Calculated properties

Formula, Symmetry, Case, Method, Remark, "Equilibrium activation energy for diffusion by the Ru vacancy mechanism, relative to its most stable site (Ru-rich limit) [eV]", "Equilibrium Ea for Al-vacancy-assisted diffusion from the ground-state site, Ru-rich [eV]", "Equilibrium Ea for Ru-vacancy-assisted diffusion from the ground-state site, Al-rich [eV]", "Equilibrium activation energy for diffusion by the Al vacancy mechanism, relative to its most stable site (Al-rich limit) [eV]"
AlRu, Pm-3m, "Mg in solid solution, rich limits set by the pure elements or spontaneous vacancies, ignoring other compounds", DFT (r2SCAN), this method missed its lab check; this route is in doubt, 4.03, 5.61, 2.40, 9.67